Calculated properties

* amorphous InGaZnO4, O atom (neighbours Ga at 1.88 Å (which has 4 O), Zn at 1.97 Å (4 O), In at 2.06 Å (4 O); 2.78 Å from the defect) at an O vacancy (charge +2; the missing O was bonded to 3 In and 1 Ga; nearest metals Ga at 2.1 Å, In at 2.3 Å, In at 2.4 Å, In at 2.5 Å and Zn at 3.1 Å): LAK on r2SCAN geometries (remark: such values missed their lab check; a learned potential made the glass; includes a lasting rearrangement of the glass; the sign means little, as η is near 1) C_Q (e²qQ/h) of ¹⁷O -3.56 MHz, EFG asymmetry parameter η 0.94